r²SCAN run on Ga₃SbAs₄ in P3m1 finished: average volume per atom = 25.4 Å^3/atom